Calculated properties

When an In atom (bonded to 6 O at 2.12 to 2.31 Å) (the lower in coupling of 2 such) in a-In2O3 (pristine structure from quench run 6) is calculated with r2SCAN meta-GGA (remark: such values missed their lab check, which had only other elements; a learned potential made the glass), the ¹¹⁵In NQCC (C_Q) is -157 MHz and the η (EFG) is 0.56. When an In atom (bonded to 5 O; 3.01 Å from the defect) at interstitial H (charge +1; as a hydroxyl; nearest metals In at 2.5 Å, In at 2.6 Å, In at 2.8 Å, Ga at 2.9 Å and In at 3.0 Å) in amorphous ternary oxide containing indium and gallium in a mole ratio of 2 to 1 is calculated with HSE06 on r2SCAN geometries (remark: such values missed their lab check, which had only other elements; a learned potential made the glass; includes a lasting rearrangement of the glass), the ¹¹⁵In NQCC (C_Q) is -152 MHz. We ran LAK on r2SCAN geometries on an In atom (bonded to 5 O; 2.98 Å from the defect) at an O vacancy holding two H (charge 0; as two H on metals; the missing O was bonded to 2 In and 1 Zn; nearest metals Zn at 1.9 Å, In at 2.2 Å, In at 2.4 Å, Zn at 3.2 Å and In at 3.4 Å) in amorphous ternary oxide containing indium and zinc in a mole ratio of 5 to 1 (remark: such values missed their lab check, which had only other elements; a learned potential made the glass; the structure isn't a minimum in HSE06) and found that its ¹¹⁵In NQCC (C_Q) is 266 MHz. When an In atom (bonded to 6 O at 2.10 to 2.25 Å) in amorphous In-Ga-Zn oxide (In:Ga:Zn = 3:2:1) (defect-free, quenched sample 4) is calculated with HSE06 on r2SCAN geometries (remark: such values missed their lab check, which had only other elements; a learned potential made the glass), the ¹¹⁵In NQCC (C_Q) is -179 MHz. We ran HSE06 on r2SCAN geometries on an In atom (bonded to 6 O at 2.18 to 2.29 Å) in amorphous ternary oxide containing indium and zinc in a mole ratio of 1 to 2 (pristine structure from quench run 6) (remark: such values missed their lab check, which had only other elements; a learned potential made the glass) and found that its ¹¹⁵In NQCC (C_Q) is -158 MHz. We ran r2SCAN meta-GGA on an In atom (bonded to 6 O; to 5 O without the defect; 2.80 Å from the defect) at interstitial H (charge -1; as a hydroxyl; nearest metals In at 2.4 Å, In at 2.7 Å, In at 2.8 Å, Ga at 2.9 Å and In at 3.4 Å) in amorphous indium gallium zinc oxide with an atomic ratio of In:Ga:Zn = 10:1:1 (remark: such values missed their lab check, which had only other elements; a learned potential made the glass; the structure isn't a minimum in HSE06; it may ionize in a larger cell; metals trap two of the electrons, and in HSE06 such forms are almost never as stable as charge +1; includes a lasting rearrangement of the glass) and found that its ¹¹⁵In NQCC (C_Q) is 457 MHz and its η (EFG) is 0.51. When an In atom (bonded to 6 O at 2.12 to 2.52 Å) in amorphous In-Ga oxide (In:Ga = 3:1) (defect-free, quenched sample 8) is calculated with HSE06 on r2SCAN geometries (remark: such values missed their lab check, which had only other elements; a learned potential made the glass), the ¹¹⁵In NQCC (C_Q) is 269 MHz. When an In atom (bonded to 6 O; 3.34 Å from the defect) at interstitial H (charge -1; as a hydroxyl; nearest metals In at 2.4 Å, In at 2.7 Å, In at 2.7 Å, In at 3.3 Å and In at 3.4 Å) in amorphous ternary oxide containing indium and zinc in a mole ratio of 2 to 1 is calculated with HSE06 on r2SCAN geometries (remark: such values missed their lab check, which had only other elements; a learned potential made the glass; it may ionize in a larger cell; metals trap two of the electrons, and in HSE06 such forms are almost never as stable as charge +1), the ¹¹⁵In NQCC (C_Q) is 224 MHz. We ran HSE06 on r2SCAN geometries on an In atom (bonded to 6 O; to 5 O without the defect; 3.15 Å from the defect) at an O vacancy with one H 3.6 Å away (charge -1; as H on metal; the missing O was bonded to 3 In; the metals nearest to the vacant site are Ga at 1.7 Å, In at 1.7 Å, In at 2.3 Å, In at 3.1 Å and In at 3.1 Å) in amorphous indium gallium zinc oxide with an atomic ratio of In:Ga:Zn = 3:1:1 (remark: such values missed their lab check, which had only other elements; a learned potential made the glass; it may ionize in a larger cell; metals trap two of the electrons, and in HSE06 such forms are almost never as stable as charge +1) and found that its ¹¹⁵In NQCC (C_Q) is 316 MHz. When an In atom (with a share of the trapped electrons; neighbours O at 2.12, 2.20, 2.25, 2.40 and 2.59 Å; nearest metal In at 2.70 Å; 2.92 Å from the defect) at interstitial H (charge -1; as a hydroxyl; nearest metals Ga at 2.3 Å, Ga at 2.6 Å, In at 2.6 Å, In at 2.9 Å and Ga at 3.1 Å) in amorphous In-Ga oxide (In:Ga = 1:1) is calculated with r2SCAN meta-GGA (remark: such values missed their lab check, which had only other elements; a learned potential made the glass; metals trap two of the electrons, and in HSE06 such forms are almost never as stable as charge +1; includes a lasting rearrangement of the glass), the ¹¹⁵In NQCC (C_Q) is -301 MHz and the η (EFG) is 0.18. We ran r2SCAN meta-GGA on an In atom (neighbours O at 2.18, 2.20, 2.21, 2.26 and 2.47 Å; H at 1.78 Å; nearest metal Zn at 3.24 Å; 1.78 Å from the defect) at an O vacancy holding two H (charge 0; as two H on metals; the missing O was bonded to 1 In, 1 Ga and 1 Zn; nearest metals Zn at 2.1 Å, Ga at 2.2 Å, In at 2.6 Å, Ga at 2.8 Å and Zn at 3.1 Å) in amorphous indium gallium zinc oxide with an atomic ratio of In:Ga:Zn = 1:4:1 (remark: such values missed their lab check, which had only other elements; a learned potential made the glass) and found that its ¹¹⁵In NQCC (C_Q) is -322 MHz and its η (EFG) is 0.50. When an In atom (bonded to 6 O; 3.36 Å from the defect) at interstitial H (charge +1; as a hydroxyl; nearest metals Ga at 2.4 Å, Ga at 2.4 Å, Ga at 3.0 Å, Ga at 3.1 Å and In at 3.4 Å) in amorphous ternary oxide containing indium and gallium in a mole ratio of 1 to 2 is calculated with LAK on r2SCAN geometries (remark: such values missed their lab check, which had only other elements; a learned potential made the glass), the ¹¹⁵In NQCC (C_Q) is 192 MHz.